{"formula": "LiSi2P3", "sg": "Imm2, #44", "xc": "time-dependent LDA", "TDDFT principal electron energy-loss peak position [eV]": 17.6}
{"formula": "Sc3Ga5O12", "sg": "P21, #4", "xc": "DFT (r2SCAN)", "electron density-of-states effective mass [m0]": 0.40, "minimum directional electron effective mass [m0]": 0.39, "effective electron mass mn* in the direction of largest mass [m0]": 0.44, "splitting between the lowest and next conduction bands at the conduction band minimum [eV]": 1.34, "hole DOS mass [m0]": 14.17, "hole effective mass in the lightest direction [m0]": 5.35}
{"formula": "LiLuTe2", "sg": "R-3m, #166", "xc": "hybrid DFT (HSE06)", "calculated electronic band gap [eV]": 1.66}
{"formula": "TaOCl2", "sg": "C2/m", "xc": "DFT (r2SCAN)", "electronic part of the relative permittivity (εel)": 4.46, "lowest optic-mode frequency ω_opt,min [cm^-1]": 63, "max. Gamma-point phonon frequency (incl. LO/TO splitting) [cm^-1]": 858, "highest principal index of refraction": 2.33, "largest principal value of Z*(Ta) [e]": 9.17}
{"formula": "Na2Ga2As2O7", "sg": "P-3, #147", "xc": "hybrid DFT (HSE06)", "calculated lowest direct bandgap [eV]": 5.45}
{"formula": "ScTcB2", "sg": "Amm2", "xc": "DFT-PBE", "volume [Å³ per atom]": 11.0}
{"formula": "NaCu2NbS4", "sg": "P-42m, #111", "xc": "hybrid DFT (HSE06)", "calculated lowest direct bandgap [eV]": 3.06}
{"formula": "Pd3Ag5Cd8", "sg": "P4/mmm, #123", "xc": "DFT (r2SCAN)", "solar absorptivity of a planar surface [%]": 19, "−ε′/ε″ (633 nm)": 3.28, "spectral reflectance at 633 nm [%]": 85, "daylight transmittance at a film thickness of 10 nm [%]": 49, "variation of reflectance R with polarisation at 633 nm [points]": 4, "second-highest principal plasma energy divided by the highest": 1}